Calculated properties

Hf5N4 (R-3m), Ta substituting for Hf (site 1 of 3), 1 in 20
functional: r²SCAN
unit cell dimension a: 3.182 Å
cell parameter along the c axis: 39.39 Å
average distance from the dopant site to its 6 nearest neighbors: 2.274 Å
ΔV_atom/V_atom: -0.507 %

Ag3Cu7 (P4mm), (110) surface, 7.7 Å film
functional: HSE
remark: doubtful
density of states N(E) averaged over approximately E_F ± 0.2 eV: 0.269 states/eV per atom

monoclinic Ba₃Pd₇In₂ (100) surface (C2/m, no. 12), film 14.0 angstroms in thickness
functional: HSE
density of states N(E) averaged over approximately E_F ± 0.2 eV: 0.403 states/eV per atom

SrNi2Ga2 (I4/mmm), (100) surface, 12.4 Å film
functional: HSE
density of states N(E) averaged over approximately E_F ± 0.2 eV: 0.467 states/eV per atom

cubic LaYAgZn (110) surface (F-43m, no. 216), film 15.5 angstroms in thickness
functional: r²SCAN+SOC
WF: 3.16 eV

CaZn₂AlSi, (100)-oriented film, ~12 Å thick ({100} of the parent tetragonal lattice)
functional: vdW-DF-cx
density of states N(E) averaged over approximately E_F ± 0.2 eV: 0.349 states/eV per atom

tetragonal Ba₂Sc₂Sb₂P (100) surface (I4/mmm, no. 139), film 9.8 angstroms in thickness
functional: GGA-PBEsol
WF: 2.61 eV

mullite-type Bi₂Fe₄O₉, cadmium substitutional on bismuth, 1 out of 4
functional: r²SCAN+rVV10
remark: not the ground state; doubtful: it includes the strain energy of another functional's geometry
ΔE_sub: 1.70 eV